DFT results

With r²SCAN, we obtain for the (111) surface of IrCu (Fd-3m) an adsorption energy of the undissociated H2O molecule with the r²SCAN meta-GGA of -0.62 eV.
Calculations on NiSe2O7 (P21, no. 4) with r2SCAN+U+rVV10 yield a volume of 13.9 A^3/atom.
Calculations on Ti2Nb2InSnB6 (P3m1) with r2SCAN, for its lowest face yield a surface energy of 0.62 J/m2 and a WF of 4.50 eV.
With r2SCAN+U, we obtain for MoTeO6 (P21/c, no. 14) a modulus of rigidity of 86 GPa and a Young modulus of 190 GPa.
Calculations on Zn12Sn5Si7N24 (101) (P1, no. 1) with r2SCAN+rVV10 yield a surface formation energy of 2.14 J/m2.
With RPBE, we obtain for NaNi6In13 (I-4m2, no. 119) a RPBE adsorption energy of O of 0.32 eV, a CO adsorption energy (RPBE) of -1.33 eV and a RPBE ΔΔE_ads (O − CO) of 1.65 eV.
Calculations on Mg6SbAsN2 (Pmma, no. 51) with r2SCAN+rVV10 yield a magnetic moment of 0.00 μB/atom.
Calculations on Nb6Hg2Ga2C3 (P-3m1, no. 164) with r2SCAN+rVV10 yield a volume of 15.3 A^3/atom.
With r²SCAN, we obtain for Pr2Ru3Ge5 (101) (P4/mnc, no. 128) a vacuum work function of 3.52 eV.
With r²SCAN, we obtain for PmTa26C27 (P-3m1, no. 164) a modulus of rigidity of 221 GPa and a Young modulus of 541 GPa.
Calculations on Ge2Ir2O3 (P-1, no. 2) with r²SCAN yield a formation energy of -1.00 eV per atom.
With r²SCAN, we obtain for W6GaSi (Pmma) a modulus of rigidity of 155 GPa and a Young modulus of 392 GPa.
With HSE06, we obtain for orthorhombic LaGaO3 (Pnma) a magnetic moment of 0.00 μB/atom.
Calculations on NaCuAl2Si (P4/nmm, no. 129) with r²SCAN yield a density of 3.22 g/cm^3, an atomisation energy per atom of 3.45 eV per atom and a DOS at EF of 0.37 per eV per atom.
With r2SCAN+D4, we obtain for Pr7O8Te2 (R-3m, no. 166) (remark: 4f moments left out) a magnetic moment of 0.00 μB/atom.
With r²SCAN, we obtain for MnPd5Cd4 (105) (P4/mmm, no. 123) an adsorption energy of the undissociated H2S molecule with the r²SCAN meta-GGA of -0.42 eV.